Task: estimate the r2SCAN meta-GGA result for orthorhombic Na4Be4AsP3 (Imm2, #44).
Answer: static k value 10.4

Q: What does DFT (PBEsol) give for Na7LiTe4 (P-43m)?
A: The static k value is 8.3.

Task: estimate the SOGGA result for tetragonal KLiZnSe2 (I-4m2, #119).
Answer: static k value 11.0

Task: estimate the DFT (PBEsol) result for orthorhombic Li2RbPSe2S2 (Fmm2, #42).
Answer: static k value 7.9

Task: estimate the DFT (PBEsol) result for rhombohedral TlGaF6 (R-3, #148).
Answer: static k value 7.9

Task: estimate the DFT (PBEsol) result for monoclinic CaMgSe2 (C2/m, #12).
Answer: static k value 9.6

Q: What does SG4 give for BeCd3Se2Te2 (Fmm2) (remark: doubtful)?
A: The static k value is 11.4.

Q: What does r2SCAN meta-GGA give for triclinic SbAs3N4O4 (P1, #1)?
A: The static k value is 7.4.

Task: estimate the DFT (PBEsol) result for CsKLi2Te2 (P-3m1).
Answer: static k value 9.3

Task: estimate the DFT (PBEsol) result for rhombohedral KNbO3 (R3m).
Answer: static k value 43.7
Measurements on KNbO3 (perovskite, Amm2) find a static permittivity of 700 (298 K).

Task: estimate the r²SCAN+D3(BJ)-ATM result for cubic Ca4Po3Te (Pm-3m, #221).
Answer: static k value 12.1

Task: estimate the DFT (PBEsol) result for orthorhombic ordered AlP0.5Sb0.5 (Pmc21, #26) (+2.4% uniaxial strain along [001]) (remark: doubtful).
Answer: static k value 12.5